Calculated properties

formula; space group; system; functional; remark; result
Nb2Mo2S5Se3; P1; P substituting for Se (site 1 of 3), 1 in 6; r²SCAN+D3(BJ); -; "lattice parameter along the a axis 3.297 Å; unit cell dimension b 5.724 Å; c-axis lattice parameter 12.82 Å; average distance from the impurity site to the 3 nearest atoms 2.413 Å; lattice volume change on a per-atom basis -1.144 %"
Zn2AlNO2; Cmc21; (100) surface, 4.7 Å film; N12-SX; -; electron affinity 2.51 eV
F6 Mn2 Sr1; P3̄1m, No. 162; neutral Fᵢ, 27-atom cell; r2SCAN meta-GGA; -; maximum atomic displacement in the host lattice 1.418 Å
Mg1 S1 Sc3; Pm3̄m, No. 221; -; BLYP; -; density of states N(E) averaged over approximately EF ± 0.4 eV 0.965 states/eV per atom
Mg4 Zr5 (100); I4/mmm, No. 139; 4.7 Å film; EAM (force field); -; surface energy 1.41 J/m2
Mn5Co; Cmmm; (100) surface, 7.0 Å film; SOGGA; doubtful; total magnetic moment per atom 1.29 μB/atom
Ga2 La1 Zr2 (100); I4/mmm, No. 139; 8.5 Å film; r2SCAN meta-GGA; -; work function φ 3.35 eV
U2Fe2Sn; P4/mbm; -; LDA+SOC; doubtful: the average over energy may be far from the value at the Fermi level itself, and can even change the other way; density of states N(E) averaged over approximately EF ± 0.4 eV 1.590 states/eV per atom
GaAl5Sb6; R3; neutral Sb-on-Al antisite (site 2 of 3), 48-atom cell, from the pure elements; r²SCAN+D3(BJ)+SOC; doubtful: it includes the strain energy of another functional's geometry; E_f 1.87 eV
L12 VRh₃; -; Mo_{V}, 1 in 8; HISS; -; density of states N(E) averaged over approximately EF ± 0.4 eV 0.382 states/eV per atom
Ag2 Fe1 La5; -; thin (010)-oriented layer, about 12 Å thick (on the ordered crystal's own axes); r2SCAN meta-GGA; -; calculated band gap Eg 0.00 eV
Al2 Mo1 N2 Zr3 (112̄0); P3m1, No. 156; 6.4 Å film; DFT (PBEsol); -; surface energy 1.98 J/m2
S2 Se6 Sn3 Ti1; Cm, No. 8; two-dimensional (2D) nanosheet, 2 layers; r²SCAN+D3(BJ); doubtful; electron affinity 5.89 eV
ZnSnSb2; I-42d; Ag substituting for Sn, 1 in 8; rev-vdW-DF2; doubtful: it includes the strain energy of another functional's geometry; ΔE_sub 1.18 eV
Cu1 Pt4 (110); I4/m, No. 87; 4.3 Å film; DFT (PBEsol); -; calculated band gap Eg 0.00 eV
Al1 Ga1 N3 Sc1; P6₃mc, No. 186; O_{N} (next to 3 Al and 1 Sc), 1 in 18; DFT (PBEsol); doubtful: the moment doesn't fit the electron count, so bands are partly filled on this k-mesh; "net spin magnetization integrated over the cell 0.873 μ_B; largest local spin magnetic moment μ_spin 0.086 μ_B"